At the HSE06 level, the (110) surface plane of cadmium stannate (Cd2SnO4) [C2/m, #12] (film 12.5 angstroms in thickness) shows a mean nearest-neighbor separation of 2.074 Å, a height difference between the highest and lowest nuclei in the film of 10.74 Å and a shortest interatomic distance of 1.975 Å.
According to HSE06, a (11-20)-oriented HgZn3S3Te surface [P3m1, #156] (film 4.0 angstroms in thickness) has a mean nearest-neighbor separation of 2.327 Å, a height difference between the highest and lowest nuclei in the film of 2.878 Å and a shortest interatomic distance of 2.260 Å.
According to r²SCAN, a (10-10)-oriented SrPtZn surface [P-62m, #189] (film 12.5 angstroms in thickness) has a mean nearest-neighbor separation of 2.760 Å, a height difference between the highest and lowest nuclei in the film of 11.86 Å and a shortest interatomic distance of 2.600 Å.
According to HSE06, a (001)-oriented Fr2SnI4 surface [I4/mmm, #139] (film 9.6 angstroms in thickness) has a mean nearest-neighbor separation of 3.421 Å, a height difference between the highest and lowest nuclei in the film of 6.326 Å and a shortest interatomic distance of 3.126 Å.
According to PBEsol, a (100)-oriented TiCrN surface [P4/nmm, #129] (film 5.9 angstroms in thickness) has a mean nearest-neighbor separation of 1.937 Å, a height difference between the highest and lowest nuclei in the film of 4.367 Å and a shortest interatomic distance of 1.855 Å.
At the r²SCAN level, a (001)-oriented TiNb2 surface [Cmcm, #63] (film 9.5 angstroms in thickness) shows a mean nearest-neighbor separation of 2.712 Å, a height difference between the highest and lowest nuclei in the film of 7.191 Å and a shortest interatomic distance of 2.640 Å.
At the PBEsol level, a (100)-oriented ZrFeNiSi2 surface [I-4m2, #119] (film 3.7 angstroms in thickness) shows a mean nearest-neighbor separation of 2.244 Å, a height difference between the highest and lowest nuclei in the film of 3.263 Å and a shortest interatomic distance of 2.182 Å.
According to r²SCAN, a (100)-oriented La5IrGa2 surface [Pbam, #55] (film 15.8 angstroms in thickness) has a mean nearest-neighbor separation of 2.969 Å, a height difference between the highest and lowest nuclei in the film of 15.01 Å and a shortest interatomic distance of 2.669 Å.
At the r²SCAN level, the (110) surface of Cu2Al5 [I4/mmm] (9.9 Å film) shows a mean nearest-neighbor separation of 2.626 Å, a height difference between the highest and lowest nuclei in the film of 8.194 Å and a shortest interatomic distance of 2.464 Å.
According to r²SCAN, a (110)-oriented Mg3ZnAl surface [C2/m, #12] (film 12.5 angstroms in thickness) has a mean nearest-neighbor separation of 2.769 Å, a height difference between the highest and lowest nuclei in the film of 12.12 Å and a shortest interatomic distance of 2.589 Å.
At the PBEsol level, a film with its surfaces parallel to the (11-20) planes of La2Al2Se (thickness ≈ 9 Å, indices referred to the ordered cell, Lu substituted for the outermost La) shows a mean nearest-neighbor separation of 2.761 Å, a distance between the outermost atomic planes of 6.747 Å and a nearest-neighbor distance between a substituted site and the rest of the film of 2.852 Å.
According to PBEsol, a film with its surfaces parallel to the (010) planes of Sc6Au5Ag (~7 Å slab cut parallel to {110} of the cubic parent structure, with Pd occupying the outermost Au sites) has a mean nearest-neighbor separation of 2.765 Å, a distance between the outermost atomic planes of 4.695 Å and a nearest-neighbor distance between a substituted site and the rest of the film of 2.651 Å.
According to r²SCAN, a (110)-oriented TaWSi4 surface [P4/mmm, #123] (film 9.1 angstroms in thickness) has a mean nearest-neighbor separation of 2.573 Å, a height difference between the highest and lowest nuclei in the film of 6.980 Å and a shortest interatomic distance of 2.492 Å.
According to PBEsol, a (11-20)-oriented CrZrCN surface [R3m, #160] (film 6.3 angstroms in thickness) (remark: not the ground state) has a mean nearest-neighbor separation of 1.901 Å, a height difference between the highest and lowest nuclei in the film of 4.767 Å and a shortest interatomic distance of 1.748 Å.
According to r²SCAN, a (10-10)-oriented LaRhIn surface [P-62m, #189] (film 19.6 angstroms in thickness) has a mean nearest-neighbor separation of 2.879 Å, a height difference between the highest and lowest nuclei in the film of 18.34 Å and a shortest interatomic distance of 2.740 Å.
At the r²SCAN level, a (100)-oriented BaRuRhP2 surface [I-4m2, #119] (film 5.9 angstroms in thickness) shows a mean nearest-neighbor separation of 2.500 Å, a height difference between the highest and lowest nuclei in the film of 4.098 Å and a shortest interatomic distance of 2.255 Å.
According to r²SCAN, a (101)-oriented CaCu4Zn4 surface [I4/m, #87] (film 15.1 angstroms in thickness) has a mean nearest-neighbor separation of 2.473 Å, a height difference between the highest and lowest nuclei in the film of 14.07 Å and a shortest interatomic distance of 2.343 Å.
At the r²SCAN level, a (10-10)-oriented Sr2Cu3Al6 surface [P-62m, #189] (film 20.1 angstroms in thickness) shows a mean nearest-neighbor separation of 2.599 Å, a height difference between the highest and lowest nuclei in the film of 18.03 Å and a shortest interatomic distance of 2.334 Å.
At the HSE06 level, the (0001) surface plane of beryllium oxide (BeO) [P6_3/m, #176] (film 6.9 angstroms in thickness) shows a mean nearest-neighbor separation of 1.547 Å, a height difference between the highest and lowest nuclei in the film of 5.460 Å and a shortest interatomic distance of 1.505 Å.
According to r²SCAN, a (010)-oriented YIrGe surface [Pnma, #62] (film 4.3 angstroms in thickness) has a mean nearest-neighbor separation of 2.562 Å, a height difference between the highest and lowest nuclei in the film of 2.554 Å and a shortest interatomic distance of 2.462 Å.
According to r²SCAN, a (10-10)-oriented Sr6SiSn2 surface [P-62m, #189] (film 22.4 angstroms in thickness) has a mean nearest-neighbor separation of 3.342 Å, a height difference between the highest and lowest nuclei in the film of 22.18 Å and a shortest interatomic distance of 3.151 Å.
At the r²SCAN level, the (11-20) surface of La2NiCuGe2 [P-6m2] (4.2 Å film) shows a mean nearest-neighbor separation of 2.481 Å, a height difference between the highest and lowest nuclei in the film of 2.432 Å and a shortest interatomic distance of 2.326 Å.
According to PBEsol, a (110)-oriented Hf2CuGe surface [P2_1/m, #11] (film 9.0 angstroms in thickness) has a mean nearest-neighbor separation of 2.548 Å, a height difference between the highest and lowest nuclei in the film of 8.433 Å and a shortest interatomic distance of 2.397 Å.
According to PBEsol, a (110)-oriented RuRh2Co surface [P4/mmm, #123] (film 3.7 angstroms in thickness) has a mean nearest-neighbor separation of 2.424 Å, a height difference between the highest and lowest nuclei in the film of 1.845 Å and a shortest interatomic distance of 2.378 Å.
At the PBEsol level, the (100) surface of Pt2PdNi6 [P42/mnm] (11.5 Å film) shows a mean nearest-neighbor separation of 2.446 Å, a height difference between the highest and lowest nuclei in the film of 10.20 Å and a shortest interatomic distance of 2.318 Å.
At the r²SCAN level, a (100)-oriented Ti3Zn2Ga surface [Cmmm, #65] (film 7.9 angstroms in thickness) shows a mean nearest-neighbor separation of 2.711 Å, a height difference between the highest and lowest nuclei in the film of 5.936 Å and a shortest interatomic distance of 2.681 Å.
At the HSE06 level, a (010)-oriented Cd2Hg2ZnS5 surface [Cm, #8] (film 6.1 angstroms in thickness) shows a mean nearest-neighbor separation of 2.416 Å, a height difference between the highest and lowest nuclei in the film of 4.486 Å and a shortest interatomic distance of 2.270 Å.
According to HSE06, a (100)-oriented AcZnPO surface [P4/nmm, #129] (film 18.3 angstroms in thickness) has a mean nearest-neighbor separation of 2.417 Å, a height difference between the highest and lowest nuclei in the film of 16.62 Å and a shortest interatomic distance of 2.326 Å.
At the r²SCAN level, a (100)-oriented Sc2Se surface [Pnma, #62] (film 14.4 angstroms in thickness) shows a mean nearest-neighbor separation of 2.727 Å, a height difference between the highest and lowest nuclei in the film of 13.53 Å and a shortest interatomic distance of 2.671 Å.
At the r²SCAN level, a (110)-oriented MgTiCuIn surface [P4mm, #99] (film 8.5 angstroms in thickness) shows a mean nearest-neighbor separation of 2.665 Å, a height difference between the highest and lowest nuclei in the film of 6.896 Å and a shortest interatomic distance of 2.517 Å.
At the r²SCAN level, a (001)-oriented monoclinic NiTi surface (film 4.6 angstroms in thickness) shows a mean nearest-neighbor separation of 2.497 Å, a height difference between the highest and lowest nuclei in the film of 2.494 Å and a shortest interatomic distance of 2.497 Å.
At the r²SCAN level, the (101) surface of Nb5WMo4 [P4/mmm] (12.5 Å film) shows a mean nearest-neighbor separation of 2.694 Å, a height difference between the highest and lowest nuclei in the film of 11.73 Å and a shortest interatomic distance of 2.564 Å.